Simulation summary

r2SCAN meta-GGA gives P-site O adjacent to P-site O in Ga1 P1 (charge +2, C2v symmetry, further mode above the host's phonon bands: the only one, largest on a P with 4 Ga as neighbours) a harmonic vibrational frequency of 415 cm⁻¹.

RPBE ΔSCF on r2SCAN+rVV10 geometries predicts that a Cl atom (bonded to Hf, and to 3 Co of the surface; one of 2 alike) of intact adsorbed HfCp2Cl2 on bare Co(0001) (coverage 1.19 per nm²) (remark: its lab check passed, but had no case like this) has a BE(Cl 2p3/2) relative to the Fermi edge with single-line experimental calibration of 199.44 eV.

harmonic transition-state theory on r2SCAN+rVV10//rev-vdW-DF2 gives SiBr3CH3* ⟶ SiBr2CH3* + Br* on the Si-terminated ZrSi2(021) surface (c < a < b) (remark: the same calculation in rev-vdW-DF2 missed its lab check on barriers; the saddle is mainly another motion than the bond's breaking) a log10 of the rate constant of the forward reaction in s⁻¹ at 200 °C of 9.9, a log10 of the rate constant of the forward reaction in s⁻¹ at 300 °C of 10.3, a log10 of the rate constant of the forward reaction in s⁻¹ at 400 °C of 10.6, a log10(k_rev/s⁻¹) at 300 °C, per site at unit coverages of -6.0 and a base-10 logarithm of the reactive sticking coefficient at 300 °C of -2.5.

r2SCAN molecular dynamics gives the recoil ejection of TiO from the surface of clean TiN(100) surface after addition of 8.4 O/nm² (kick along the outward normal to the group TiO as a whole with ligands that it shared with its neighbours, which has 1 Ti-N, 3 Ti-O and 1 O-Ti bonds to the surface and whose Ti lies 0.25 Å below the highest atom, 0.71 nm² cell at 0 K, one trajectory after a recoil of 16.47 eV) an increase in potential energy at t = 7.77 fs of 1.92 eV, an increase in potential energy at t = 16.13 fs of 4.34 eV, an increase in potential energy at t = 25.46 fs of 6.28 eV, an increase in potential energy at t = 34.53 fs of 8.35 eV, an increase in potential energy at t = 47.79 fs of 10.00 eV and an increase in potential energy at t = 62.43 fs of 10.71 eV.

transition-state theory on PBEsol predicts that a single adatom of Hf at a step of type A (square microfacet) on Pt(111) (remark: the same calculation in r2SCAN+rVV10 missed its lab check on barriers; the adatom is metastable, as it's lower once it enters or rearranges the surface; the prefactor is assumed, and may be tenfold off) has a frequency per pathway of exchange descent at the step edge at 25 °C of 1.6e+10 s⁻¹ and a frequency per pathway of exchange descent at the step edge at 100 °C of 4.4e+10 s⁻¹.

binary-encounter-Bethe (BEB) theory on G0W0 levels//ωB97X-D3(BJ) predicts that gaseous SnS2 (name: tin disulfide) (remark: not checked against measurements) has a σ_ion (total, electron impact, 70 eV) of 12.0 Å², a σ_ion (total, electron impact, 100 eV) of 10.9 Å², a σ_ion (total, electron impact, 200 eV) of 7.90 Å², a σ_ion (total, electron impact, 500 eV) of 4.31 Å² and a σ_ion (total, electron impact, 1000 eV) of 2.53 Å².

HSE06 hybrid DFT gives Cl on C's site next to vanadium (V, which isn't a vacancy) on Si's site in 4H-SiC (space group P63mc) (in its lowest form at each charge) (remark: not checked against measurements) an algebraically smallest eigenvalue of P_ij, the elastic dipole tensor, in the +2 charge state with E_F at the valence-band edge (positive if the crystal expands) of 4.6 eV, a median eigenvalue of P_ij for q = +2 and E_F = E_v (positive = lattice expansion) of 27.3 eV and a largest principal value of the elastic dipole tensor in charge state +2 with the Fermi level at the VBM (positive for lattice expansion) of 27.3 eV.

DFT (PBEsol) predicts that the band of the antisymmetric Si-C stretch of CH3 bonded to Si (mixed with the rock of CH3 bonded to Si; 2 modes per cell) at the reacting site after the step Ge-H* + SiMe3(NMe2) → Ge-SiMe3* + HNMe2 on Ge(100)-(2×1), with one H on each dimer atom (1.3 nm² cell) (remark: the product may have lower forms) has a harmonic band position averaged over modes with intensities as weights of 671 cm⁻¹.